Simulation summary

According to HSE06, trigonal Bi₂AgNi (112̄0) (P3̄m1) (12.9-Å-thick slab) (remark: doubtful: it includes the strain energy of another functional's geometry) has a surface energy of 0.65 J/m².

At the r2SCAN+SOC level, Cd substituting for Al in Sc2Pd3Al (P-3m1) (1 in 8) (remark: doubtful: it includes the strain energy of another functional's geometry) shows a substitution energy of 0.68 eV.

According to r²SCAN, a Nb dopant on an Y site in orthorhombic yttrium orthoscandate (Pnma) (25% Nb substitution) has a net spin moment of the cell of 2 μB.

At the r2SCAN+rVV10 level, Cd2Sn4Zn2O7N (P1) (far pair) (remark: doubtful: the reference from which the result counts may be unsound) shows an interaction energy of the pair (negative for attraction) of 0.001 eV.